amorphous InGaZnO4 quenched at 270 K/ps, O atom (bonded to 1 In, 2 Ga and 1 Zn; 2.53 Å from the defect) at an O vacancy with one H 4.0 Å away (charge +1; as H on metal; the missing O was bonded to 1 In and 2 Zn; the metals nearest to the vacant site are Zn at 1.8 Å, In at 2.2 Å, Zn at 2.3 Å, In at 2.8 Å and Ga at 3.1 Å) by LAK on r²SCAN geometries (remark: such values missed their lab check; a learned potential made the glass; includes a lasting rearrangement of the glass) -> quadrupole coupling C_Q of ¹⁷O 1.71 MHz
amorphous indium-zinc oxide (5:1 In:Zn), O atom (bonded to 3 In and 1 Zn; 3.52 Å from the defect) at an O vacancy (charge +2; the missing O was bonded to 3 In and 1 Zn; nearest metals Zn at 2.1 Å, In at 2.4 Å, In at 2.5 Å, In at 2.6 Å and In at 3.1 Å) by DFT-r2SCAN (remark: such values missed their lab check; a learned potential made the glass) -> quadrupole coupling C_Q of ¹⁷O 1.45 MHz, field-gradient asymmetry η 0.63
amorphous In-Ga oxide (In:Ga = 1:2), O atom (bonded to 1 In and 2 Ga; 3.86 Å from the defect) at interstitial H (charge +1; as a hydroxyl; nearest metals Ga at 2.5 Å, In at 2.9 Å, In at 2.9 Å, Ga at 3.0 Å and Ga at 3.2 Å) by DFT-r2SCAN (remark: such values missed their lab check; a learned potential made the glass; the structure isn't a minimum in HSE06) -> quadrupole coupling C_Q of ¹⁷O 4.29 MHz, field-gradient asymmetry η 0.63
amorphous indium-zinc oxide (1:2 In:Zn), O atom (bonded to 2 In and 2 Zn; 3.32 Å from the defect) at interstitial H (charge -1; as H on metal; nearest metals Zn at 1.6 Å, Zn at 1.9 Å, In at 2.2 Å, Zn at 3.0 Å and In at 3.4 Å) by LAK on r²SCAN geometries (remark: such values missed their lab check; a learned potential made the glass; usually not the lowest form at this charge) -> quadrupole coupling C_Q of ¹⁷O -1.84 MHz
amorphous gallium-zinc oxide (1:1 Ga:Zn), O atom (neighbours Ga at 1.84 Å (which has 4 O), Ga at 1.93 Å (5 O), Zn at 2.12 Å (3 O), Zn at 2.23 Å (4 O); 2.57 Å from the defect) at interstitial H (charge -1; as H on metal; nearest metals Zn at 1.7 Å, Zn at 1.7 Å, Zn at 2.8 Å, Zn at 3.1 Å and Ga at 3.2 Å) by HSE06 on r²SCAN geometries (remark: such values missed their lab check; a learned potential made the glass; usually not the lowest form at this charge) -> quadrupole coupling C_Q of ¹⁷O 3.95 MHz, field-gradient asymmetry η 0.83
amorphous gallium-zinc oxide (5:1 Ga:Zn), O atom (of a hydroxyl; neighbours Ga at 1.87 Å (which has 4 O), Ga at 2.19 Å (5 O); H at 0.972 Å; 0.97 Å from the defect) at interstitial H (charge +1; as a hydroxyl; nearest metals Ga at 2.3 Å, Ga at 2.8 Å, Ga at 2.9 Å, Zn at 2.9 Å and Ga at 3.1 Å) by DFT-r2SCAN (remark: such values missed their lab check; a learned potential made the glass) -> quadrupole coupling C_Q of ¹⁷O -6.61 MHz, field-gradient asymmetry η 0.78
a-InGaZnO (In:Ga:Zn = 3:1:1), O atom (bonded to 3 In and 1 Zn; 3.61 Å from the defect) at interstitial H (charge -1; as a hydroxyl; nearest metals Zn at 2.4 Å, In at 2.6 Å, Ga at 2.6 Å, In at 2.7 Å and In at 2.9 Å) by DFT-r2SCAN (remark: such values missed their lab check; a learned potential made the glass; metals trap two of the electrons, and in HSE06 such forms are almost never as stable as charge +1; includes a lasting rearrangement of the glass) -> quadrupole coupling C_Q of ¹⁷O 1.41 MHz, field-gradient asymmetry η 0.82
a-InGaZnO (In:Ga:Zn = 1:4:1), O atom (of a hydroxyl; neighbours Ga at 1.97 Å (which has 4 O), Ga at 1.97 Å (5 O); H at 0.983 Å; 0.98 Å from the defect) at interstitial H (charge +1; as a hydroxyl; nearest metals Ga at 2.4 Å, Ga at 2.4 Å, Ga at 2.7 Å, In at 3.1 Å and Ga at 3.1 Å) by DFT-r2SCAN (remark: such values missed their lab check; a learned potential made the glass) -> quadrupole coupling C_Q of ¹⁷O 7.61 MHz, field-gradient asymmetry η 0.29
a-InGaZnO (In:Ga:Zn = 1:3:2), O atom (bonded to 2 Ga and 1 Zn; 3.73 Å from the defect) at an O vacancy with one H 3.9 Å away (charge -1; as H on metal; the missing O was bonded to 1 Ga and 3 Zn; the metals nearest to the vacant site are Ga at 1.6 Å, Zn at 1.6 Å, Ga at 2.0 Å, Ga at 3.2 Å and Ga at 3.3 Å) by HSE06 on r²SCAN geometries (remark: such values missed their lab check; a learned potential made the glass; it may ionize in a larger cell; metals trap two of the electrons, and in HSE06 such forms are almost never as stable as charge +1) -> quadrupole coupling C_Q of ¹⁷O 5.29 MHz
amorphous indium-gallium oxide (1:5 In:Ga), O atom (bonded to 1 In and 2 Ga; 3.40 Å from the defect) at interstitial H (charge -1; as a hydroxyl; nearest metals Ga at 2.3 Å, Ga at 2.5 Å, Ga at 2.6 Å, Ga at 2.7 Å and Ga at 2.9 Å) by LAK on r²SCAN geometries (remark: such values missed their lab check; a learned potential made the glass; metals trap two of the electrons, and in HSE06 such forms are almost never as stable as charge +1; includes a lasting rearrangement of the glass) -> quadrupole coupling C_Q of ¹⁷O 6.16 MHz
amorphous indium-zinc oxide (2:1 In:Zn), O atom (bonded to 3 In and 1 Zn at 2.10 to 2.27 Å), pristine, quenched model 6 by HSE06 on r²SCAN geometries (remark: such values missed their lab check; a learned potential made the glass) -> quadrupole coupling C_Q of ¹⁷O 2.09 MHz
amorphous In-Ga oxide (In:Ga = 1:1), O atom (bonded to 1 In and 2 Ga; 2.77 Å from the defect) at an O vacancy holding one H (charge -1; as H on metal; the missing O was bonded to 2 In and 2 Ga; nearest metals Ga at 2.3 Å, In at 2.3 Å, Ga at 2.5 Å, In at 2.7 Å and Ga at 2.8 Å) by LAK on r²SCAN geometries (remark: such values missed their lab check; a learned potential made the glass; it may ionize in a larger cell; metals trap two of the electrons, and in HSE06 such forms are almost never as stable as charge +1) -> quadrupole coupling C_Q of ¹⁷O 4.71 MHz
Ga2O3 in the amorphous phase, O atom (bonded to 3 Ga; 3.87 Å from the defect) at interstitial H (charge +1; as a hydroxyl; nearest metals Ga at 2.4 Å, Ga at 2.7 Å, Ga at 3.1 Å, Ga at 3.3 Å and Ga at 3.3 Å) by LAK on r²SCAN geometries (remark: such values missed their lab check; a learned potential made the glass) -> quadrupole coupling C_Q of ¹⁷O 4.27 MHz
a-InGaZnO (In:Ga:Zn = 5:1:3), O atom (bonded to 4 In; 2.73 Å from the defect) at an O vacancy holding one H (charge -1; as H on metal; the missing O was bonded to 3 In and 1 Zn; nearest metals In at 1.6 Å, In at 2.0 Å, Zn at 2.1 Å, In at 2.7 Å and In at 3.4 Å) by LAK on r²SCAN geometries (remark: such values missed their lab check; a learned potential made the glass; it may ionize in a larger cell; metals trap two of the electrons, and in HSE06 such forms are almost never as stable as charge +1) -> quadrupole coupling C_Q of ¹⁷O 1.40 MHz
amorphous In-Ga-Zn oxide (In:Ga:Zn = 2:1:3), O atom (bonded to 3 In and 1 Zn; 3.25 Å from the defect) at interstitial H (charge -1; as H on metal; nearest metals Ga at 1.6 Å, In at 2.1 Å, In at 2.9 Å, Zn at 3.4 Å and Ga at 3.7 Å) by HSE06 on r²SCAN geometries (remark: such values missed their lab check; a learned potential made the glass; usually not the lowest form at this charge; includes a lasting rearrangement of the glass; the sign means little, as η is near 1) -> quadrupole coupling C_Q of ¹⁷O 4.35 MHz
amorphous Ga-Zn oxide (Ga:Zn = 1:2), O atom (bonded to 2 Ga and 1 Zn; 3.07 Å from the defect) at an O vacancy holding one H (charge +1; as H on metal; the missing O was bonded to 1 Ga and 2 Zn; nearest metals Ga at 1.8 Å, Zn at 1.9 Å, Zn at 2.6 Å, Zn at 3.4 Å and Ga at 3.4 Å) by LAK on r²SCAN geometries (remark: such values missed their lab check; a learned potential made the glass) -> quadrupole coupling C_Q of ¹⁷O 4.13 MHz
amorphous In-Ga oxide (In:Ga = 3:1), O atom (bonded to 4 In at 2.12 to 2.24 Å), defect-free, quenched sample 6 by DFT-r2SCAN (remark: such values missed their lab check; a learned potential made the glass; the sign means little, as η is near 1) -> quadrupole coupling C_Q of ¹⁷O -1.40 MHz, field-gradient asymmetry η 0.98
amorphous In-Ga-Zn oxide (In:Ga:Zn = 1:1:2), O atom (bonded to 2 In and 2 Zn; 2.79 Å from the defect) at an O vacancy (charge 0; the missing O was bonded to 1 In, 1 Ga and 2 Zn; nearest metals Ga at 1.6 Å, In at 1.6 Å, Zn at 2.7 Å, Zn at 2.9 Å and Ga at 3.1 Å) by LAK on r²SCAN geometries (remark: such values missed their lab check; a learned potential made the glass) -> quadrupole coupling C_Q of ¹⁷O 1.63 MHz
amorphous indium-gallium oxide (2:1 In:Ga), O atom (bonded to 2 In and 1 Ga; 3.32 Å from the defect) at an O vacancy (charge 0; the missing O was bonded to 2 In and 1 Ga; nearest metals In at 1.7 Å, In at 1.9 Å, Ga at 2.0 Å, In at 3.6 Å and In at 3.8 Å) by HSE06 on r²SCAN geometries (remark: such values missed their lab check; a learned potential made the glass) -> quadrupole coupling C_Q of ¹⁷O 5.22 MHz
amorphous In-Ga-Zn oxide (In:Ga:Zn = 1:1:4), O atom (bonded to 2 In and 2 Zn; 2.95 Å from the defect) at interstitial H (charge +1; as a hydroxyl; nearest metals Zn at 2.4 Å, Zn at 2.5 Å, Zn at 2.5 Å, Zn at 2.7 Å and In at 3.2 Å) by HSE06 on r²SCAN geometries (remark: such values missed their lab check; a learned potential made the glass) -> quadrupole coupling C_Q of ¹⁷O 2.16 MHz
a-InGaZnO (In:Ga:Zn = 10:1:1), O atom (bonded to 4 In; 3.64 Å from the defect) at interstitial H (charge +1; as a hydroxyl; nearest metals In at 2.8 Å, Zn at 2.8 Å, In at 2.9 Å, Ga at 3.4 Å and In at 3.7 Å) by HSE06 on r²SCAN geometries (remark: such values missed their lab check; a learned potential made the glass; includes a lasting rearrangement of the glass) -> quadrupole coupling C_Q of ¹⁷O -1.74 MHz
a-InGaZnO (In:Ga:Zn = 2:3:1), O atom (bonded to 3 In and 1 Ga at 1.98 to 2.29 Å), pristine, quenched model 4 by HSE06 on r²SCAN geometries (remark: such values missed their lab check; a learned potential made the glass) -> quadrupole coupling C_Q of ¹⁷O -0.83 MHz
a-InGaZnO (In:Ga:Zn = 1:3:6), O atom (bonded to 1 In, 1 Ga and 2 Zn; 2.79 Å from the defect) at interstitial H (charge -1; as H on metal; nearest metals Zn at 1.6 Å, Zn at 1.8 Å, Ga at 2.5 Å, Zn at 3.1 Å and In at 3.2 Å) by DFT-r2SCAN (remark: such values missed their lab check; a learned potential made the glass; usually not the lowest form at this charge) -> quadrupole coupling C_Q of ¹⁷O 1.56 MHz, field-gradient asymmetry η 0.73
amorphous indium-zinc oxide (1:1 In:Zn), O atom (bonded to 2 In and 2 Zn; 3.63 Å from the defect) at an O vacancy holding one H (charge +1; as H on metal; the missing O was bonded to 1 In and 2 Zn; nearest metals Zn at 1.8 Å, In at 2.1 Å, Zn at 2.4 Å, Zn at 3.4 Å and Zn at 3.5 Å) by LAK on r²SCAN geometries (remark: such values missed their lab check; a learned potential made the glass; the structure isn't a minimum in HSE06) -> quadrupole coupling C_Q of ¹⁷O -1.77 MHz